Computed values

Q: What does rVV10 give for MgCu2 (Fd-3m)?
A: The density of states within about 0.2 eV of the Fermi level is 0.411 states/eV per atom.

Task: estimate the GGA-PBEsol result for Li3Pb (Fm-3m) (remark: without LO-TO splitting).
Answer: highest zone-center phonon 345 cm-1

Q: What does GGA-PBE give for Co3NiTi2 (Amm2) (on the lattice of Co3NiIn2)?
A: The calculated band gap is 0.0 eV.

Task: estimate the GGA-PBE result for TiTaRuAl (P4mm) (lattice fixed to that of TiTaRuCo).
Answer: density of states within about 0.2 eV of the Fermi level 1.067 states/eV per atom, mean Fermi velocity 1.873 10⁵ m/s, Drude plasma energy (mean over directions) 2.710 eV, Drude plasma energy (in the basal plane) 2.962 eV, Drude plasma energy (along c) 2.119 eV and resistivity times mean free path, ρλ (mean over directions) 16.39 10⁻¹⁶ Ω m²